DFT results

OsGa₃ (space group P4₂/mnm) | HSE06 | calculated band gap Eg 1.13 eV
Lu₃Fe₇Co₂ (011̄8) (space group R3̄m) | r2SCAN | work function Φ 3.78 eV
SiSe (space group Cmc2₁) | r2SCAN+D4 | volume per atom 24.6 A^3/atom
RhBi2 (space group P21/c) | r2SCAN+rVV10 | γ (most stable face and termination) 0.65 J m-2 | work function of the most stable termination of the lowest-energy surface 4.11 eV
Y₂AsS (101̄4) (space group R3̄m) | r2SCAN (remark: on (10−14), N next to Y, H to As and Y) | r2SCAN activation energy for dissociation of adsorbed NH₃ 1.49 eV | r2SCAN E_act for surface dissociation of NH₃ (gas-phase initial state) 0.56 eV | r2SCAN transition-state energy for NH₃ dissociation 0.557 eV
Ti₂VO₅ (space group C2/c), ion: Cu, by: interstitial, directions: 1 | a learned potential (on structures that it relaxed and DFT didn't) | MLIP migration barrier of interstitial Cu along the lowest-energy path 0.60 eV
PbZrO₃ (space group Amm2) | r2SCAN+rVV10 | formation energy from the elements -2.75 eV/atom
Y₃₆CrW₅O₇₂ (space group P1̄) | r2SCAN | formation energy from the elements -3.58 eV/atom
MnMoSeO₆ (space group P2₁2₁2) | r2SCAN+U+rVV10 | calculated band gap Eg 2.58 eV
Na₃Ti₈O₁₆ (space group Pm) | r2SCAN | modulus of elasticity in shear 79 GPa | tensile modulus 201 GPa
Ta₅Mo₄Fe (space group P4/mmm), Mg at infinite dilution | r2SCAN | ΔH_sol(Mg on Ta site) 1.43 eV | solution energy of Mg on the Ta site at saturation 1.43 eV | Mg_Ta defect relaxation volume ΔV_rel 1.0 Å³
TmPt2Cu (space group P4/mmm), (111) surface | r2SCAN | work function Φ 4.27 eV
antiperovskite Sr₃SbN (space group Pm3̄m), Agᵢ | a hydrogen-like model (on r2SCAN's band mass) (remark: a hydrogen-like estimate) | donor ionization energy ΔED from the conduction band edge 0.01 eV | distance of the deepest charge transition level from the closer band edge 0.01 eV
CsCuSe (space group Pmma) | HSEsol | volume per atom 32.4 A^3/atom
layered LiTiO2 (space group R-3m), (0001) surface | r2SCAN | work function Φ 1.83 eV
Ag₂InGaTe₂Se₂ (space group C2) | HSE06 with spin-orbit coupling | HSE06 direct–fundamental gap difference including SOC 0.00 eV | Eg(HSE06) − Eg(HSE06+SOC) 0.19 eV
Mg₂SeS (space group R3̄m) | HSE06 | calculated direct gap Eg^dir 3.73 eV | calculated fundamental gap including spin–orbit effects 2.76 eV | theoretical density 3.50 g/cm^3 | energy relative to competing phases 21 meV atom⁻¹
Pd3CuAl (space group Cmcm), (151) surface, slab: large | the study of adsorption in BEEF-vdW (on RPBE's structures) | standard deviation of the hydrogen adsorption energy over the BEEF-vdW ensemble 0.10 eV | standard deviation of the sulfur adsorption energy over the BEEF-vdW ensemble 0.14 eV | BEEF-vdW ensemble standard deviation of E_ads(H) − E_ads(S) 0.15 eV
Cu₂ZnSiTeSe₃ (space group Cm), V(Zn)× | r2SCAN | change in total cell magnetization due to one vacancy 0.00 μ_B
1T-TaTe₂ (space group P3̄m1) | rev-vdW-DF2 | formation energy from the elements -0.30 eV/atom
MnFe₅Ge₃ (space group P3̄1m) | r2SCAN | calculated band gap Eg 0.00 eV
Mg₂Au₃ (space group I4/mmm) | r2SCAN | theoretical density 12.14 g/cm^3 | energy relative to competing phases -4 meV atom⁻¹ | E_coh 3.27 eV/atom | N(EF) 0.25 per eV per atom
MgHfO3 (space group R3c) | r2SCAN | electronic dielectric permittivity εel (r2SCAN meta-GGA) 3.84
Zr₃TaN₂ (space group Cmcm) | r2SCAN | volume per atom 15.3 A^3/atom